First-principles data

* Ru(0001), with a full layer of H in fcc hollows, full inhibitor layer of butanethiol (bound by BuSH → C4H9S* + ½ H2), 1.57 nm² cell, 4.4 molecules per nm²: r2SCAN+rVV10 (remark: some protons have moved; the full layer is unfavourable at 200 °C and 100 Pa; this layer may not form) mean length of the S-Ru bonds to the surface 2.43 Å, mean Bader charge of a molecule's largest adsorbed fragment -0.16 e, change in the cell's dipole moment from the uninhibited surface (positive if its positive end points outward) 1.74 e Å
* hydroxylated monoclinic ZrO2(-111), with 4.5 bridging OH per nm², carrying the product of O-H* + MoO2Br2 → O-MoO2Br* + HBr, reaction MoO2Br* + H2 → MoHO2* + HBr, 1.33 nm² cell: HSE06-D3(BJ)//r2SCAN+rVV10 (remark: not checked against measurements; the reference surface relaxed to a lower form) transition-state energy (relative to the separated reactants) 1.42 eV, reaction energy (from the separated reactants to the adsorbed products) 1.28 eV, reaction energy (from the separated reactants to the separated products) 1.61 eV, desorption energy of the gaseous product 0.34 eV
* clean Mo(110), full inhibitor layer of iodoethane (bound by EtI → C2H5* + I*), in-plane cell area 1.54 nm², areal density of 2.6 molecules/nm²: r2SCAN+rVV10 mean length of the C-Mo bonds to the surface 2.45 Å, mean Bader charge of a molecule's largest adsorbed fragment -0.55 e, change in the cell's dipole moment from the uninhibited surface (positive if its positive end points outward) 1.08 e Å
* a-MoO3 with 4.1 OH/nm² (Mo native oxide model), reaction MoCl5 → MoCl4* + Cl* at a full inhibitor layer of acetic acid (bound by AcOH + OH* → C2H3O2* + H2O; 4.1 per nm²), 10 Pa gas pressure, 1.46 nm² cell: transition-state theory on rev-vdW-DF2//r2SCAN+rVV10 (remark: not checked against measurements; a product has no bond to the surface, and might desorb; a structure isn't fully relaxed; from a constrained structure, not a true saddle; may be too low, as electrons probably enter the slab's coarsely sampled conduction band; one patch of a glass that a learned potential made; the reference layer relaxed to a lower form; the top may be a constrained point on the way into the layer; with estimated vibrations) log10 of the reverse rate constant in s⁻¹ (400 °C) 6.3
* clean TiN(100), reaction MoCl5 → MoCl4* + Cl* at a full inhibitor layer of acetone (bound by acetone → C3H5O* + ½ H2; 3.4 per nm²), 10 Pa gas pressure, 1.78 nm² cell: transition-state theory on optB88-vdW//r2SCAN+rVV10 (remark: not checked against measurements; from a constrained structure, not a true saddle; with estimated vibrations) log10 of the reverse rate constant in s⁻¹ (400 °C) 9.5, log10 of the reaction probability per collision (400 °C) 0.0
* amorphous HfO2 surface with an OH density of 6.7 nm⁻², reaction O-[C2H6ClSi]* + Hf(NMe2)4 → O-Hf(NMe2)3* + [C2H6ClSi]NMe2 (Hf(NMe2)4 = tetrakis(dimethylamido)hafnium) at a full inhibitor layer of dichlorodimethylsilane (bound by SiMe2Cl2 + H* → SiC2H6Cl* + HCl; 3.3 per nm²), less one molecule per cell,, 10 Pa gas pressure, 1.19 nm² cell: transition-state theory on optB88-vdW//r2SCAN+rVV10 (remark: not checked against measurements; an unconfirmed saddle; one patch of a glass that a learned potential made; with estimated vibrations) log10 of the rate constant of the reaction from the adsorbed state in s⁻¹ (250 °C) -7.7
* methyl-functionalized amorphous SiO2 (model of SiOCH) with 2.8 Si-CH3/nm² and 1.4 OH/nm², reaction O-H* + Ir(acac)3 → O-Ir(acac)2* + Hacac (Ir(acac)3 = tris(acetylacetonato)iridium) at a full inhibitor layer of (dimethylamino)trimethylsilane (bound by SiMe3(NMe2) + H* → SiC3H9* + C2H7N; 0.7 per nm²), 10 Pa gas pressure, 1.45 nm² cell: transition-state theory on HSE06-D3(BJ)//r2SCAN+rVV10 (remark: not checked against measurements; one patch of a glass that a learned potential made; the slab may have a lower form; with estimated vibrations) log10 of the rate constant of desorption of the gaseous product in s⁻¹ (250 °C) 3.6, log10 of the reaction probability per collision (250 °C) -24.2
* clean Cu(111), tricarbonyl(trimethylenemethane)ruthenium adsorbed on a full inhibitor layer of butyl(dimethylamino)dimethylsilane (bound by SiMe2(nBu)(NMe2) → SiC8H20N* + ½ H2; 1.3 per nm²), 10 Pa gas pressure, 1.48 nm² cell: transition-state theory on r2SCAN+rVV10 (remark: not checked against measurements; with estimated vibrations) log10 of the equilibrium fractional coverage by the intact molecule, ignoring reactions (250 °C) -7.5
* model Ru native oxide: disordered RuO2 overlayer on Ru(0001), 3.8 OH per nm², reaction C2H3O2* + H2O → AcOH + OH* at a full inhibitor layer of acetic acid (bound by AcOH + OH* → C2H3O2* + H2O; 3.8 per nm²), 10 Pa gas pressure, 1.57 nm² cell: transition-state theory on r2SCAN+rVV10 (remark: this method missed its lab check on layers' densities and losses; a structure isn't fully relaxed; its electronic state is in doubt; one patch of a glass that a learned potential made; other bonds change too; the loss may only thin the layer; with estimated vibrations) log10 of the net rate per site in s⁻¹, ignoring competing reactions (150 °C) -7.7, log10 of the net rate per site in s⁻¹, ignoring competing reactions (250 °C) -3.3, log10 of the net rate per site in s⁻¹, ignoring competing reactions (350 °C) -1.7, log10 of the net rate per site in s⁻¹, ignoring competing reactions (450 °C) -0.7
* wurtzite CoO(0001) with 5.7 bridging OH per nm² (a model of cobalt's native oxide), reaction [C4H9O3P]* + MoCl5 → Cl* + [C4H9O3P]MoCl4* at a full inhibitor layer of butylphosphonic acid (bound by BuPO3H2 → PC4H10O3* + H*; 2.8 per nm²), less one molecule per cell,, 1.40 nm² cell, gas at 10 Pa: transition-state theory on optB88-vdW//r2SCAN+rVV10 (remark: not checked against measurements; a lower path may exist; an electron may have moved between the precursor and the surface; from a constrained structure, not a true saddle; in the adsorbed product the ligand only bridges to the surface; its electronic state is in doubt; the product can fall back, so it assumes a further step that takes 1 s; the reference layer relaxed to a lower form; the top may be a constrained point on the way into the layer; this method nearly closes the oxide's gap; with estimated vibrations) log10 of the net rate per site in s⁻¹, ignoring competing reactions (250 °C) 0.7, log10 of the net rate per site in s⁻¹, ignoring competing reactions (400 °C) 0.6, log10 of the net rate per site in s⁻¹, ignoring competing reactions (550 °C) -1.1
* clean NiSi(010) (Pnma setting, b the shortest axis), MoCl5 adsorbed on a full inhibitor layer of (dimethylamino)trimethylsilane (bound by SiMe3(NMe2) → SiC5H14N* + ½ H2; 0.9 per nm²), 10 Pa gas pressure, 1.13 nm² cell: transition-state theory on rev-vdW-DF2//r2SCAN+rVV10 (remark: not checked against measurements; the slab has a lower form; with estimated vibrations) log10 of the equilibrium fractional coverage by the intact molecule, ignoring reactions (400 °C) 0.0
* bare Ir(111), reaction [C5H14NSi]* + MoO2Cl2 → Cl* + [C5H14NSi]MoO2Cl* at a full inhibitor layer of (dimethylamino)trimethylsilane (bound by SiMe3(NMe2) → SiC5H14N* + ½ H2; 1.9 per nm²), 1.59 nm² cell: r2SCAN+rVV10 (remark: not checked against measurements; an unconfirmed saddle) transition-state energy (relative to the separated reactants) 0.21 eV, activation barrier (from the adsorbed state) 1.21 eV